Computed values

Na8SiSb4 [Fd-3m] / r2SCAN+rVV10 / mean net atomic charge of Na from Bader analysis: 0.80 e / mean net atomic charge of Si from Bader analysis: 0.02 e / mean net atomic charge of Sb from Bader analysis: -1.61 e
K₂CoI₅ [I4mm, #107] / HSE06 hybrid DFT / maximum absolute site-projected moment within Co spheres: 2.45 μ_B / maximum absolute site-projected moment within I spheres: 0.12 μ_B
CuMgTi(PO₄)₃ [R3c, #161] / r2SCAN meta-GGA / principal EFG component Vzz at the P site: 1.84 ×10²¹ V/m² / P-site field-gradient asymmetry parameter: 0.67
URh₂Ge₂ [I4/mmm, #139] / r2SCAN meta-GGA / σ_abs/V for a small spherical nanoparticle in water at λ = 400–700 nm: 17 μm²/μm³ / σ_abs/V for a small spherical nanoparticle in water at λ = 700–1350 nm: 4.9 μm²/μm³